First-principles data

## amorphous SiO2 with 4.1 OH per nm², dicarbonyl(methylcyclopentadienyl)(nitrosyl)molybdenum adsorbed, 1.45 nm² cell, gas at 10 Pa
transition-state theory on r2SCAN+rVV10 results
remark: not checked against measurements; one patch of a glass that a learned potential made; the slab has a lower form
log10 of the equilibrium fractional coverage by the intact molecule, ignoring reactions (250 °C): -4.8